First-principles data

| formula | space group | functional | interband part of Im ε(ω) at a photon energy of 0.5 eV | interband part of Im ε(ω) at a photon energy of 0.75 eV | interband part of Im ε(ω) at a photon energy of 1 eV | interband part of Im ε(ω) at a photon energy of 1.25 eV | interband part of Im ε(ω) at a photon energy of 1.5 eV | interband part of Im ε(ω) at a photon energy of 2 eV |
|---|---|---|---|---|---|---|---|---|
| ScBi | P63/mmc | r2SCAN+rVV10 | 13 | 15 | 14 | 15 | 15 | 16 |